Calculated properties

## Li₃Tm₄Te₈(0001) slab (P3̄m1)
r²SCAN+rVV10 results
electron work function: 4.32 eV

## Rh₇B₃(101̄0) slab (P6₃mc)
r2SCAN results
electron work function: 4.77 eV

## V₂Ru(110) slab (I4/mmm)
r2SCAN results
electron work function: 4.62 eV

## Pd₅Au₂Ga(116) slab (I4/mmm)
r2SCAN results
electron work function: 4.99 eV

## LaMgNi₂(102) slab (Pnma), NM calculation
r2SCAN results
electron work function: 2.74 eV

## Ni5Cu7 (Cmmm), (061) surface
r2SCAN results
electron work function: 4.90 eV

## MgZn2-type YRe₂(101̄0) slab
r²SCAN+rVV10 results
electron work function: 3.25 eV

## MgTi2Al3 (Cmmm), (131) surface
r2SCAN results
electron work function: 4.27 eV

## Hf₂IrN₂(107) slab (I4/mmm)
PBEsol results
electron work function: 3.94 eV

## Sc4ZrO (C2/c), (71-1) surface
r²SCAN+rVV10 results
electron work function: 3.02 eV

## Mn₂Pt₆B(311) slab (Fm3̄m)
r2SCAN results
electron work function: 4.93 eV

## Ti₂Be₃Zn(112̄2) slab (P6₃/mmc)
r2SCAN results
electron work function: 4.18 eV

## Zr5Si4 (Pnma), (021) surface
r2SCAN results
electron work function: 3.82 eV

## Y₄MgPd(110) slab (F4̄3m)
r2SCAN results
electron work function: 3.28 eV

## GeTe₂(011̄1) slab (P3̄m1)
r²SCAN+rVV10 results
electron work function: 4.90 eV

## Mg₄In₂N(101) slab (I4₁/amd)
r2SCAN results
electron work function: 3.41 eV

## Hf₃SnN(011) slab (Cmcm)
LDA results
electron work function: 3.90 eV

## Pd15P2 (R-3), (10-14) surface
r²SCAN+rVV10 results
electron work function: 5.01 eV

## YAgSnSb (P4/nmm), (104) surface
r2SCAN results
electron work function: 4.06 eV

## Li₂CuAl₂(0001) slab (R3̄m)
r2SCAN results
electron work function: 2.40 eV

## Ta₄Ru(231) slab (I4/m)
r²SCAN+rVV10 results
electron work function: 4.29 eV

## TiTaN(111) slab (P4/nmm)
r²SCAN+rVV10 results
electron work function: 3.39 eV

## TaTe₅(041) slab (Cmcm)
r2SCAN results
electron work function: 4.35 eV

## Nb₄Ru(011̄2) slab (R3̄m)
r2SCAN results
electron work function: 3.57 eV

## Ba₆RhPt₂(101) slab (Pnnm)
r2SCAN results
electron work function: 2.27 eV

## ZnTi4N3 (P63/mmc), (10-10) surface
LDA results
electron work function: 3.46 eV

## Ni3ZnB2 (C2/m), (201) surface, no spin
r2SCAN results
electron work function: 4.90 eV

## Sr₅Bi₃O₁₂(110) slab (P1̄)
r2SCAN results
electron work function: 3.85 eV

## Hf₃GeN₂(101̄0) slab (P6₃/mmc)
r2SCAN results
electron work function: 2.95 eV

## HfWRe(211) slab (Imma)
r2SCAN results
electron work function: 4.12 eV

## Ir₂Si(012) slab (Pnma)
r2SCAN results
electron work function: 5.07 eV

## Ru2VIn (P4/mmm), (103) surface
r2SCAN results
electron work function: 4.42 eV